DFT results

HSE06@PBE predicts that trigonal Al2AsSb (P3m1) has a calculated energy gap of 0.9 eV.